First-principles data

HSE predicts that the neutral V_{O} defect (site 2 of 3) in clinopyroxene cobalt metagermanate (supercell size: 40 atoms) has a calculated widest gap near the Fermi level of 3.181 eV, a calculated gap between filled and empty levels of 3.181 eV, a net spin moment of the cell of 24 μB and a largest spin moment on one atom of 2.710 μB. GGA-PBEsol predicts that RuWV₄ in Cmmm, no. 65 has an elastic Debye temperature of 471.8 K. GGA-PBEsol predicts that the (10-10) surface of Sn₂In₃PtY₃ in P-62m, no. 189 (19.5 Å slab) has a density of states within about 0.2 eV of the Fermi level of 0.429 states/eV per atom. r2SCAN+SOC gives the (110) surface of SnZn₂Mg₃ in P4/mmm, no. 123 (11.7 Å slab) (remark: doubtful: it includes the strain energy of another functional's geometry) a surface energy of 0.66 J/m2. r²SCAN gives the neutral V_{Ta} defect in IrTaSi in Pnma, no. 62 (supercell size: 24 atoms) a density of states within about 0.4 eV of the Fermi level of 0.425 states/eV per atom. HSEsol gives the As_{Sb} defect in Hf₃Sb in P1, no. 1 (1-in-8 replacement) a density of states within about 0.4 eV of the Fermi level of 0.463 states/eV per atom. DFT-LDA predicts that Ag3Br2Cl2 in P-1 has a density of states within about 0.2 eV of the Fermi level of 0.313 states/eV per atom. optB88-vdW gives substitutional vanadium on the yttrium site in Y₂CaO₄ in Fd-3m, no. 227 (1-in-16 replacement) a net spin moment of the cell of 2 μB and a largest spin moment on one atom of 1.787 μB. r²SCAN predicts that the Mg_{Hf} defect (13-fold site) in Hf₃Te₂ in I4/mmm, no. 139 (1-in-15 replacement) (remark: doubtful: it includes the strain energy of another functional's geometry) has a substitution energy of 0.85 eV. r²SCAN predicts that Be₂GeSiAs₃P in P1, no. 1 has a hole mass (harmonic mean over directions) of 0.229 m_e, a shear modulus (Hill average) of 63.69 GPa, a Young's modulus (Hill average) of 152.6 GPa, an energy of mixing from Be2GeSiP4 and Be2GeSiAs4 in the I-4 structure of 3.773 meV/atom, a Poisson's ratio (Hill average) of 0.198 and a longitudinal speed of sound in a polycrystal of 6.391 km/s. DFT-LDA gives the S_{O} defect (4-fold site) in Ti₃O₄ in I4/mmm, no. 139 (1-in-20 replacement) (remark: doubtful: it includes the strain energy of another functional's geometry) a substitution energy of 4.49 eV. SevenNet-0 (machine-learned potential) gives InAl₃O₆ in C2/m, no. 12 an elastic Debye temperature of 586.9 K. vdW-DF2 gives Sb substituting for Bi in SrBiNO5 in P1 (1 in 4) (remark: doubtful: it includes the strain energy of another functional's geometry) a substitution energy of -0.41 eV. GGA-PBEsol gives RhLaP in P6₃/mmc, no. 194 a formation energy of -1.26 eV/atom. MVS gives LiH2N in C2/c a calculated band gap of 3.45 eV. TPSS predicts that MgHg2S3 in Cmc21 has a calculated band gap of 0.89 eV. HSE predicts that the (001) surface of Rh₄LaGe₂ in P4₂/mnm, no. 136 (9.7 Å slab) (remark: doubtful: it includes the strain energy of another functional's geometry) has a surface energy of 1.93 J/m2. r²SCAN predicts that the Mg_{In} defect in In₂SbBi in P-4m2, no. 115 (1-in-16 replacement) has a calculated gap between filled and empty levels of 0.000 eV. rMS-RPBEl predicts that Nb₄HgTl₁₁S₁₆ in I-4m2, no. 119 has a calculated widest gap near the Fermi level of 1.131 eV and a calculated gap between filled and empty levels of 0.191 eV. GGA-PBEsol gives a neutral Si vacancy (next to 5 Hf, 1 Mo and 3 Ta) in Hf2TaMoSi2 in Pmn21 (24-atom cell, from the pure elements) a formation energy of 4.34 eV. HISS gives the (11-20) surface of KInO2 in P63/mmc (5.0 Å film) a calculated smallest direct gap of 3.934 eV. HSE06+D3 predicts that Te₄BiAs₃Cl₄ in Cm, no. 8 has a density of 5.232 g/cm³, a mean distance to the nearest neighbour of 2.722 Å, a lattice constant a of 26.32 Å, a lattice constant b of 3.953 Å, a lattice constant c of 6.848 Å and a β of the conventional cell of 104.7 °. GGA-PBEsol gives the (101) surface of AgZrMg in P4/nmm, no. 129 (12.6 Å slab) a density of states within about 0.2 eV of the Fermi level of 0.622 states/eV per atom. HISS predicts that the (110) surface of PdNbSi in Pnma, no. 62 (4.9 Å slab) has a calculated band gap of 0.00 eV.